First-principles data

When trigonal Cu1 Fe2 Ni1 in P3m1 is calculated with MACE-MPA-0 (machine-learned potential), the volume per atom is 11.8 Å³ per atom.

We ran PBEsol on orthorhombic Co4 Ir2 Mo1 W1 in Amm2 and found that its unit-cell edge length a is 4.145 Å, its cell parameter along the b axis is 5.266 Å, its c-axis lattice parameter is 9.054 Å, its density ρ is 15.12 g/cm³ and its mean NN distance is 2.538 Å.

We ran PBE on trigonal Al2 As1 Sb1 in P3m1 ((0001) biaxial strain, ε = -1%) and found that its theoretical bandgap energy is 0.39 eV.

We ran PBEsol on Cd3BeS3Se in P3m1 and found that its volume per atom is 22.7 Å³ per atom.

We ran revPBE on W4Se7Te in P3m1 and found that its theoretical bandgap energy is 0.70 eV.

We ran WC on orthorhombic Cu1 Fe3 in Cmmm and found that its magnetic moment is 1.80 Bohr magnetons per atom.

We ran SevenNet-l3i5 (machine-learned potential) on TaSbO5 in Amm2 (-2.4% uniaxial strain along [010]) and found that its strain energy E$_{s}$ is 5.851 meV/atom and its applied uniaxial stress (σ > 0 for tension) is -5.476 GPa.

We ran PBEsol on 3C-GeC ((001) biaxial strain, ε = -1%) and found that its strain energy E$_{s}$ is 2.816 meV/atom and its average in-plane stress (σ$_{xx}$ + σ$_{yy}$)/2 (tensile > 0) is -3.750 GPa.

When VHf2TaO8 in Cmm2 is calculated with SevenNet-0 (machine-learned potential), the frequency of the lowest Γ-point optical mode (negative values denote imaginary frequencies) is 71.99 cm-1.

We ran r2SCAN on beta-brass (CuZn) in Pm$\bar{3}$m (-3.6% (110) biaxial strain, out-of-plane dimension fixed) and found that its mean NN distance is 2.440 Å, its minimum first-shell distance around Cu is 2.440 Å and its first-shell Cu bond distance (max.) is 2.501 Å.

When cubic In1 O4 V2 in Fd$\bar{3}$m is calculated with LDA (remark: not the ground state), the magnetic moment is 0.60 Bohr magnetons per atom.

When Co3Ni2Si10 in R-3m (-2.4% biaxial strain in the (11-20) plane) is calculated with GFN1-xTB (tight binding), the volume per atom is 13.8 Å³ per atom.